Computed values

Calculations on BiTeS [C2/m] with r2SCAN+rVV10 yield an electronic DOS at the Fermi energy of 0.045 per eV per atom.

With r²SCAN, we obtain for Sr5C4S [Cm] an electronic DOS at the Fermi energy of 0.40 per eV per atom.

With r²SCAN, we obtain for Pd2PtSb4 [C2/m] an electronic DOS at the Fermi energy of 0.35 per eV per atom.

With r²SCAN, we obtain for Y4Ag3In2 [C2/m] an electronic DOS at the Fermi energy of 0.61 per eV per atom.